Simulation summary

MoWO6 in Pmm2, 3 + 3 superlattice | DFT (PBE) | average distance from Mo to its 5 nearest neighbors 1.866 Å